Computed values

the gas-phase dissociative ionization e⁻ + IrH(PF3)4 → Ir(PF3)4 + H⁺ + 2 e⁻; r²SCAN-D4//ωB97X-D3(BJ) (remark: not checked against measurements); thermochemical threshold energy at 0 K: 17.06 eV
YCo2B2 [I4/mmm], (001) top surface, current along [100], single crystal with fully diffuse surfaces; r²SCAN + a Boltzmann size-effect model (remark: not checked against measurements; its bulk resistivity comes from a calculation that missed its lab check); square-wire resistivity at 295 K (5 nm wide): 53.9 μΩ cm; square-wire resistivity at 295 K (10 nm wide): 33.6 μΩ cm; square-wire resistivity at 295 K (20 nm wide): 23.4 μΩ cm
polar o-HfO2 (100) (bulk Pmn2_1, free-standing slab, 3 cation layers), Miller indices referred to a 3.4 × 5.1 × 3.8 Å cell, clean surface; r²SCAN+rVV10 (remark: not checked against measurements; it may have no barrier to the lower form; only metastable); mean cation Bader charge in cation layer 1 (counted from the surface, mean of both faces): 2.57 e; mean cation Bader charge in cation layer 2 (counted from the surface, mean of both faces): 2.64 e
gaseous LiMe, name: methyllithium; B2GP-PLYP-D3(BJ)//ωB97X-D3(BJ) (remark: not checked against measurements); vertical ionization energy: 7.43 eV; adiabatic ionization energy: 6.75 eV; vertical electron affinity: 0.28 eV
ruthenium aluminide (RuAl) [Pm-3m, #221], under uniaxial strain perpendicular to (111), in-plane lattice parameters fixed; r²SCAN (remark: run without spin, though a magnetic state lies lower at the highest stress); distance between the Ru-Al neighbours that the load stretches most (at 15% tensile strain): 2.969 Å
one Sr atom on free-standing graphene with a six-atom hole (one ring) whose 6 rim atoms are replaced by O; r²SCAN+rVV10 (remark: not checked against measurements; the atom falls into the opening, which then holds it; leaving the opening costs more); barrier to pass through the sheet from where it lands: 0.00 eV
hexagonal 2H-WS2 (P63/mmc) with W sites 2% occupied by Ta (3.7×10²⁰ dopants/cm³), bulk layered structure, periodically repeated neutral impurities, r2SCAN+rVV10 lattice of the pure host, spin-orbit coupling not included; LAK on r²SCAN+rVV10 geometries (remark: not checked against measurements); shift of the valence band edge on doping (aligned at the host's cores): 0.051 eV; spectral weight kept by the valence band edge: 97 %; share of the valence band edge on Ta: 2.0 %; shift of the conduction band edge on doping (aligned at the host's cores): 0.020 eV; spectral weight kept by the conduction band edge: 98 %; share of the conduction band edge on Ta: 0.4 %
Cu2O(100) slab with 5.6 bridge-bonded OH per nm² (native Cu oxide model), reaction Ru(EtCp)2 → C14H17Ru* + H* (by C-H scission, and then H2O leaves to the gas; Ru(EtCp)2 = bis(ethylcyclopentadienyl)ruthenium) at a full inhibitor layer of aniline (bound by aniline + OH* → C6H6N* + H2O; 4.2 per nm²), less one molecule per cell,, 1.43 nm² supercell, gas pressure 10 Pa; transition-state theory on optB88-vdW//r²SCAN+rVV10 (remark: not checked against measurements; an unconfirmed saddle; with estimated vibrations); Arrhenius activation energy of the reaction from the adsorbed state (250 °C): 1.38 eV; log10 of the rate constant of the reaction from the adsorbed state in s⁻¹ (250 °C): -0.9; log10 of the reverse rate constant in s⁻¹ (250 °C): 10.4; log10 of the reaction probability per collision (250 °C): -13.2